Calculated properties

[hybrid DFT (HSE06)] H2KN (space group P21212): computed widest gap near the Fermi level = 3.637 eV, computed gap between filled and empty levels = 3.637 eV
[hybrid DFT (HSE06)] HfZr2Cu (space group P4/mmm), (110) surface, 8.9 Å film: work function = 3.87 eV